Simulation summary

r2SCAN predicts that rhombohedral V<sub>3</sub>Cr<sub>3</sub>Sn<sub>2</sub> (R32) has a Curie Weiss temperature of -3000 K.

r2SCAN + spin-orbit coupling gives n-type conduction in tetragonal K<sub>2</sub>Mg<sub>5</sub>Sn<sub>3</sub> (I4/mmm) (remark: The undoped crystal's own electrons and holes change the coefficient by 10 μV/K or more up to 10²⁰ per cm³ at 300 K, up to 10²¹ at 600 K and up to 10²¹ at 900 K, and the second set's often at heavier doping and lower temperature too. Those values hang on the overlap, and on giving electrons and holes the same relaxation time. r2SCAN can close a real gap. HSE06 gives these bands no gap) a Seebeck coefficient at 300 K (doping 1e+18 per cm³) of 0 μV/K.

HSE06 + spin-orbit coupling gives n-type conduction in hexagonal K<sub>5</sub>AuAs<sub>2</sub> (P6<sub>3</sub>/mmc) a highest power factor over relaxation time (300 K) of 2.2 ×10¹⁰ W/(m K² s) and a highest power factor over relaxation time (900 K) of 11 ×10¹⁰ W/(m K² s).

r2SCAN + spin-orbit coupling predicts that orthorhombic C<sub>6</sub>H<sub>8</sub>MnN<sub>2</sub>O<sub>4</sub>S (Cmcm) has a magnetic anisotropy constant of 0.040 MJ/m³.